Simulation summary

clean Mo(110) + 7.2 H/nm², recoil ejection of MoH from the surface, whole MoH group kicked away from the surface along its normal, ligands shared with neighbours included, 10 Mo-Mo, 1 Mo-H and 2 H-Mo surface bonds, Mo 1.11 Å below the topmost atom, 0.84 nm² slab cell at 0 K / r2SCAN molecular dynamics (remark: not checked against measurements) / estimated residual outward kinetic energy of Mo after escape, for a recoil energy of 8.089 eV 0.12 eV / estimated residual outward kinetic energy of Mo after escape, for a recoil energy of 12.58 eV 4.69 eV